Computed values

Task: estimate the r²SCAN on r²SCAN+rVV10 geometries result for a substrate-free ZrO2 film with a thickness of 6 cation layers, cut parallel to the (100) plane of the polar Pca21 crystal (P ∥ c, bare 1×2 slab cell, 1 Ta-for-Zr and 1 N-for-O substitutions per 51 Å², dopants in the cation layer just below the surface) (remark: not checked against measurements; the doped film is only metastable).
Answer: energy of solution with monoclinic TaON as reactant and monoclinic ZrO2 as product 0.340 eV per Ta and change in E_vac(dopant side) − E_vac(far side) due to doping -0.07 eV

Task: estimate the one-shot HSE06 on r²SCAN+rVV10 orbitals and geometries result for a free-standing (001) film of 6 cation layers cut from polar orthorhombic (Pca21) Hf0.5Zr0.5O2 (polar axis c, Hf and Zr in alternate planes, 1×2 cell, with 2 × (OH⁻ added on the positive face and H⁺ added on the negative face), doped with 1 Ta for Hf and 1 N for O per 53 Å² cell, dopants in the outermost cation layer at the polarization's positive face) (remark: not checked against measurements; includes a lasting rearrangement of the host).
Answer: energy of solution with monoclinic TaON as reactant and monoclinic HfO2 as product -0.878 eV per Ta

Q: What does LDA on r²SCAN+rVV10 geometries give for a substrate-free HfO2 film with a thickness of 6 cation layers, cut parallel to the (100) plane of the polar Pca21 crystal (polar axis c, 1×2 cell, bare, doped with 1 Ta for Hf and 1 N for O per 51 Å² cell, dopants in the middle layers) (remark: not checked against measurements; the doped film is only metastable)?
A: The energy of solution with monoclinic TaON as reactant and monoclinic HfO2 as product is 0.682 eV per Ta and the doping-induced change in vacuum-level offset (absolute value) is 0.04 eV.